DFT results

HISS run on a Si vacancy with added 3 H near the interface of nitrided SiO2 on 4H-SiC(11-20), 2.2 Å into the 4H-SiC from interface 1 (remark: one site in one model; the defect moves or rebonds away from this site; includes a wider rearrangement of the stack; its depth differs with its charge; not checked against measurements) finished: total binding energy with respect to 3 isolated H atoms (positive = stable), with the charge state held at +2 = 8.59 eV
HISS run on a Ge vacancy with added 3 H near the interface of pseudomorphic Si0.5Ge0.5 on Si(001), 3.5 Å into the Si0.5Ge0.5 from interface 1 (remark: one site in one model; not checked against measurements) finished: total binding energy with respect to 3 isolated H atoms (positive = stable), with the charge state held at -1 = 8.83 eV, energy released on binding 3 free H atoms, EF at mid-gap of Si0.5Ge0.5 = 8.89 eV, Eb relative to 3 isolated H atoms (Eb > 0 if bound), EF at the conduction band minimum of Si0.5Ge0.5 = 8.52 eV